Calculated properties

Ca2AgNi2V3O12 in I41/acd was studied in r²SCAN+U, where its energy offset ΔE to the next same-spin valence band equals 0.00 eV.
Within r²SCAN+U, Ni3VO4(AsO4) in C2/m, monoclinic is found to have an energy offset ΔE to the next same-spin valence band of 0.07 eV.